the breakup of the free negative ion OsCl⁻ into atomic osmium and Cl⁻ was studied in ωB97M-V//ωB97X-D3(BJ) (remark: not checked against measurements; includes a large, rough spin-orbit shift), where its dissociation energy (T = 0 K) equals 1.67 eV.
the gas-phase dissociation LaCl3(SMe2)⁺ → LaCl3⁺ + Me2S was studied in ωB97M-V//ωB97X-D3(BJ) (remark: not checked against measurements), where its dissociation energy (T = 0 K) equals 2.28 eV.
Within ωB97M-V//ωB97X-D3(BJ), the gas-phase dissociation Ir(MeCp)(C2H4)2⁺ → Ir(MeCp)(C2H4) + C2H4⁺ (remark: not checked against measurements) is found to have a dissociation energy (T = 0 K) of 5.45 eV.
the reaction PO₂F⁺(g) → PO₂⁺(g) + F(g) was studied in ωB97M-V//ωB97X-D3(BJ) (remark: not checked against measurements), where its dissociation energy (T = 0 K) equals 3.23 eV.
Within ωB97M-V//ωB97X-D3(BJ), the gas-phase dissociation PbBr2⁻ → PbBr + Br⁻ (remark: not checked against measurements) is found to have a dissociation energy (T = 0 K) of 1.44 eV.
Within ωB97M-V//ωB97X-D3(BJ), the gas-phase dissociation SiMeF2⁺ → SiMeF⁺ + F (remark: not checked against measurements) is found to have a dissociation energy (T = 0 K) of 6.28 eV.
the reaction TaOI⁺(g) → TaI⁺(g) + O(g) was studied in ωB97M-V//ωB97X-D3(BJ) (remark: not checked against measurements), where its dissociation energy (T = 0 K) equals 7.45 eV.
the gas-phase dissociation Ta(OMe)2⁺ → Ta(OMe) + OCH3⁺ (rearranged) was studied in ωB97M-V//ωB97X-D3(BJ) (remark: not checked against measurements; a ground state's spin is unsure), where its dissociation energy (T = 0 K) equals 5.89 eV.
Within ωB97M-V//ωB97X-D3(BJ), the cleavage of an isolated Mo(C₂H₄)⁺ ion into C₂H₄⁺ and a neutral molybdenum atom (remark: not checked against measurements) is found to have a dissociation energy (T = 0 K) of 4.69 eV.
Within ωB97M-V//ωB97X-D3(BJ), the gas-phase dissociation AlCl3(NHMe2)⁻ → AlCl2(NHMe2) + Cl⁻ (remark: not checked against measurements; the ion is at best metastable; a dipole-bound anion wouldn't show in this basis) is found to have a dissociation energy (T = 0 K) of 1.56 eV.
the gas-phase dissociation Mo(CO)4(SMe2)⁻ → Mo(CO)3(SMe2)⁻ + CO was studied in ωB97M-V//ωB97X-D3(BJ) (remark: not checked against measurements), where its dissociation energy (T = 0 K) equals 1.80 eV.
the gas-phase dissociation ReOF5⁻ → ReOF4 + F⁻ was studied in ωB97M-V//ωB97X-D3(BJ) (remark: not checked against measurements), where its dissociation energy (T = 0 K) equals 3.93 eV.
Within ωB97M-V//ωB97X-D3(BJ), the gas-phase dissociation BCl(OEt)⁺ → B(OEt) + Cl⁺ (remark: not checked against measurements) is found to have a dissociation energy (T = 0 K) of 9.76 eV.
the breakup of the free negative ion TaHCl⁻ into TaH⁻ and Cl fragments was studied in ωB97M-V//ωB97X-D3(BJ) (remark: not checked against measurements; a ground state's spin is unsure), where its dissociation energy (T = 0 K) equals 5.50 eV.
the unimolecular decomposition AlF₂(NH₂)⁻ → NH₂ + AlF₂⁻ in vacuum was studied in ωB97M-V//ωB97X-D3(BJ) (remark: not checked against measurements), where its dissociation energy (T = 0 K) equals 2.79 eV.
the gas-phase dissociation Si(vinyl)Cl3⁺ → SiCl3⁺ + C2H3 was studied in ωB97M-V//ωB97X-D3(BJ) (remark: not checked against measurements), where its dissociation energy (T = 0 K) equals 2.00 eV.